DFT results

Compound; Symmetry; System; Functional; Electronic permittivity with the gap widened to HSE06's; Static permittivity with the gap widened to HSE06's
cadmium orthoborate; Pnnm; carriers: electrons; PBEsol, with the gap widened to HSE06's; 3.4; 10.1
Si3P4; I-42m; carriers: electrons; PBEsol, with the gap widened to HSE06's; 11.0; 12.6